{"compound": "rearranged form of amorphous Si3N4 with F and NH", "system": "one impact of a neutral 50 eV Ar atom, incident at 30° from the normal, on a line that passes 1.59 Å from H 1.0 Å below the top and 1.66 Å from N 1.8 Å below the top, slab at 0 K, depths below the host's highest atom, negative above it", "method": "r2SCAN molecular dynamics", "remark": "one trajectory, not a mean; a learned potential made the glass", "kinetic energy of the projectile (at 27.5 fs) [eV]": 23.56, "kinetic energy of the projectile (at 28.8 fs) [eV]": 19.55, "kinetic energy of the projectile (at 101.9 fs) [eV]": 1.07, "kinetic energy of the projectile (at 247.8 fs) [eV]": 0.08, "kinetic energy of the projectile (at 369.3 fs) [eV]": 0.07, "kinetic energy of the projectile (at 531.3 fs) [eV]": 0.13}
{"compound": "rearranged form of amorphous Al2O3 with F", "system": "one impact of a neutral 35 eV Ar atom, incident along the normal, on a line that passes 1.32 Å from F 0.7 Å above the top and 1.45 Å from Al 0.5 Å below the top, slab at 0 K, depths below the host's highest atom, negative above it", "method": "r2SCAN molecular dynamics", "remark": "one trajectory, not a mean; a learned potential made the glass", "kinetic energy of the projectile (at 1 fs) [eV]": 35.02, "kinetic energy of the projectile (at 6 fs) [eV]": 34.90, "kinetic energy of the projectile (at 11 fs) [eV]": 33.85, "kinetic energy of the projectile (at 16.1 fs) [eV]": 29.88, "kinetic energy of the projectile (at 21.4 fs) [eV]": 25.83, "kinetic energy of the projectile (at 27.1 fs) [eV]": 21.69}
{"compound": "p(2×1)-O/Mo(110) with O at 0.5 ML in 3-fold hollow sites", "system": "one impact of a neutral 35 eV Ar atom, along the surface normal, aiming point 0.1 Å from the uppermost Mo atom, trajectory missing O 1.1 Å above the top by 1.77 Å and O 1.1 Å above the top by 1.78 Å, 0 K slab, depth d > 0 below the host's highest atom, d < 0 above it", "method": "r2SCAN molecular dynamics", "remark": "one trajectory, not a mean", "kinetic energy of the projectile (at 1 fs) [eV]": 35.03, "kinetic energy of the projectile (at 6 fs) [eV]": 34.92, "kinetic energy of the projectile (at 11 fs) [eV]": 34.29, "kinetic energy of the projectile (at 16 fs) [eV]": 31.54, "kinetic energy of the projectile (at 22.4 fs) [eV]": 15.40, "kinetic energy of the projectile (at 24.7 fs) [eV]": 5.62}
{"compound": "initially bare Si(100), with buckled dimers (p(2×2)), after adding 13.5 F per nm²", "system": "one impact of a neutral 5 eV H atom, incident along the normal, aimed at a point 0.1 Å from the highest Si atom, on a line that passes 1.30 Å from F 0.8 Å above the top and 1.50 Å from F 0.6 Å above the top, slab at 0 K, depths below the host's highest atom, negative above it", "method": "r2SCAN molecular dynamics", "remark": "one trajectory, not a mean", "kinetic energy of the projectile (at 12.7 fs) [eV]": 4.73, "kinetic energy of the projectile (at 14.8 fs) [eV]": 4.60, "kinetic energy of the projectile (at 16.9 fs) [eV]": 4.50, "kinetic energy of the projectile (at 19.1 fs) [eV]": 4.48, "kinetic energy of the projectile (at 21.2 fs) [eV]": 4.48, "kinetic energy of the projectile (at 23.4 fs) [eV]": 4.47}